{"formula": "(1 1 0)-oriented RhAl3 surface", "sg": "P4/mmm", "case": "8.0 Å thick film", "xc": "PBEsol", "E_vac − E_F [eV]": 4.61}
{"formula": "double perovskite strontium aluminum tantalate", "sg": "Fm-3m", "xc": "MACE-MPA-0 (machine-learned potential)", "volume [Å3/atom]": 12.1}
{"formula": "AgTaS3", "sg": "Cmcm", "case": "neutral point defect v_{Ta}, 30-atom cell, μ_i = μ_i(pure element)", "xc": "r²SCAN", "remark": "doubtful: it includes the strain energy of another functional's geometry", "formation energy E_f [eV]": 6.13}
{"formula": "RbTl2Bi", "sg": "I4/mmm", "case": "neutral point defect v_{Tl}, -0.8% biaxial strain in the (001) plane, 32-atom supercell", "xc": "PBE", "average outward displacement of the defect's nearest neighbors [Å]": -0.150, "maximum change in position of a host atom [Å]": 0.430}